* pristine (0001) facet of Ru, ordered monolayer of the phosphonic acid C4H11O3P (R-PO(OH)2 → RPO3* + H2, R = butyl), 3.97 molecules per square nanometre, with 1 in the computational cell: optB88-vdW on rev-vdW-DF2 geometries (remark: this kind of calculation missed its lab check; such changes were mostly too negative; noisy by about 0.05 eV) coating-induced work function change -1.14 eV
* pristine (110) facet of Mo, ordered monolayer of the phosphonic acid C4H11O3P (R-PO(OH)2 → RPO3H* + ½ H2, R = butyl), 4.09 molecules per square nanometre, with 2 in the computational cell: r2SCAN+rVV10 on rev-vdW-DF2 geometries (remark: this kind of calculation missed its lab check; such changes were mostly too negative) coating-induced work function change -2.70 eV
* pristine (100) facet of Cu, ordered monolayer of the sulfonic acid C12H26O3S (R-SO3H → RSO3* + ½ H2, R = dodecyl), 5.26 molecules per square nanometre, with 2 in the computational cell: BEEF-vdW on rev-vdW-DF2 geometries (remark: this kind of calculation missed its lab check; such changes were mostly too negative) coating-induced work function change -1.30 eV
* pristine (110) facet of W, ordered monolayer of the thiol C6H6S (R-SH → RS* + ½ H2, R = phenyl), 4.04 molecules per square nanometre, with 2 in the computational cell: BEEF-vdW on rev-vdW-DF2 geometries (remark: this kind of calculation missed its lab check; such changes were mostly too negative) coating-induced work function change -1.81 eV